Computed values

## titanium dioxide (I4/mmm)
r2SCAN meta-GGA results
minimum Ti–O interatomic distance: 1.80 angstrom

## HfV2Mn3 (P4/mmm)
r2SCAN meta-GGA results
minimum V–Mn interatomic distance: 2.56 angstrom
minimum Hf–Mn interatomic distance: 2.90 angstrom

## NpPt5Si (P4/mmm)
r2SCAN meta-GGA results
minimum Pt–Si interatomic distance: 2.48 angstrom
minimum Np–Pt interatomic distance: 2.87 angstrom

## BaMgZnSi2 (I-4m2)
r2SCAN meta-GGA results
minimum Si–Si interatomic distance: 2.44 angstrom
minimum Mg–Si interatomic distance: 2.69 angstrom
minimum Zn–Si interatomic distance: 2.69 angstrom
minimum Ba–Si interatomic distance: 3.45 angstrom

## C5H4BF3N2O3 (Pca21)
r2SCAN+rVV10 results
minimum C–H interatomic distance: 1.08 angstrom
minimum O–N interatomic distance: 1.22 angstrom
minimum C–N interatomic distance: 1.35 angstrom
minimum B–F interatomic distance: 1.38 angstrom
minimum C–C interatomic distance: 1.38 angstrom

## K2Ta4O11 (R-3c)
r2SCAN meta-GGA results
minimum Ta–O interatomic distance: 1.95 angstrom
minimum K–O interatomic distance: 2.66 angstrom

## CaPdPtGa2 (P4/nmm)
r2SCAN meta-GGA results
minimum Pt–Ga interatomic distance: 2.47 angstrom
minimum Pd–Ga interatomic distance: 2.51 angstrom
minimum Ca–Pt interatomic distance: 3.20 angstrom

## CsBa2Mn2F11 (I4/mmm)
r2SCAN+U results
minimum Mn–F interatomic distance: 1.87 angstrom
minimum Ba–F interatomic distance: 2.81 angstrom
minimum Cs–F interatomic distance: 3.14 angstrom

## Cs2LiFeH6 (P-3m1)
r2SCAN meta-GGA results
minimum Fe–H interatomic distance: 1.61 angstrom
minimum Li–H interatomic distance: 1.95 angstrom
minimum Cs–H interatomic distance: 3.14 angstrom

## C6H10O3 (P-1)
r2SCAN+rVV10 results
minimum H–O interatomic distance: 0.98 angstrom
minimum C–H interatomic distance: 1.09 angstrom
minimum C–O interatomic distance: 1.24 angstrom
minimum C–C interatomic distance: 1.36 angstrom

## Cu4Ge3SiO12 (Pmm2)
r2SCAN+U+rVV10 results
minimum Si–O interatomic distance: 1.62 angstrom
minimum Ge–O interatomic distance: 1.74 angstrom
minimum Cu–O interatomic distance: 1.93 angstrom

## Y3MgRuIr2Zn2 (Amm2)
r2SCAN meta-GGA results
minimum Ru–Zn interatomic distance: 2.60 angstrom
minimum Mg–Ru interatomic distance: 2.68 angstrom
minimum Ir–Zn interatomic distance: 2.72 angstrom
minimum Y–Ru interatomic distance: 2.74 angstrom
minimum Y–Ir interatomic distance: 2.89 angstrom